Calculated properties

optB88-vdW on rev-vdW-DF2 geometries gives an ordered monolayer of the alkyne C6H10 (R-C≡CH → RCC* + ½ H2, R = butyl) on Ag(111) (clean surface) (remark: this kind of calculation missed its lab check) a most favourable monolayer density in terms of energy per molecule (of 3.97, 4.63 and 5.56) of 3.97 molecules/nm².
optB88-vdW on rev-vdW-DF2 geometries gives an ordered monolayer of the carboxylic acid C12H24O3 (R-COOH → RCOO* + H*, R = 11-hydroxyundecyl, H* on a surface anion) on pristine anatase TiO2(101) (remark: this kind of calculation missed its lab check) a most favourable monolayer density in terms of energy per molecule (of 2.58, 3.45 and 5.17) of 5.17 molecules/nm².